Simulation summary

* CrMoN2 [P-3m1], P-3m1 order with 62% unlike pairs: MACE-MPA-0 (machine-learned potential) incompressibility 376 GPa
* zinc blende SnGe: PBE incompressibility 44 GPa
* Be2BVO6 [#146]: PET-OMat-S (machine-learned potential) incompressibility 54 GPa
* BaCaCd2Si2 [Pmm2]: PET-MAD-S 1.6 (machine-learned potential) incompressibility 45 GPa
* SnSiO4 [Cmmm], on the lattice of SnGeO4: CHGNet 0.3.0 (machine-learned potential) incompressibility 133 GPa
* HfSnGe2O8 [#82]: SevenNet-l3i5 (machine-learned potential) incompressibility 194 GPa
* InPt2 [#227]: PBE incompressibility 149 GPa
* Be2Cd2HgSe5 [P3m1]: PET-MAD-S 1.6 (machine-learned potential) incompressibility 53 GPa
* face-centered cubic Pd: PBE incompressibility 171 GPa; vs lab value: bulk modulus = 195 GPa
* CaWO3 [#221]: PBEsol incompressibility 215 GPa
* RbSrBr2I [#123]: PET-OMAD-S (machine-learned potential) incompressibility 16 GPa
* Cs2Y2S3O [Pm]: MACE-MPA-0 (machine-learned potential) incompressibility 38 GPa
* Bi2Sb2Se3Te3 [#8]: PET-MAD-S 1.6+D3(BJ) (machine-learned potential) incompressibility 33 GPa
* wurtzite GaSb [#186]: PET-OMAD-S (machine-learned potential) incompressibility 48 GPa; vs lab value: GaSb (phase not stated): bulk modulus = 56.4 GPa (298 K, cubic, from single-crystal elastic constants)
* W [#229]: PBE incompressibility 305 GPa; vs lab value: bulk modulus = 323.2 GPa (bcc)
* LiNi3Cu3Ga [#38]: MACE-MPA-0 (machine-learned potential) incompressibility 120 GPa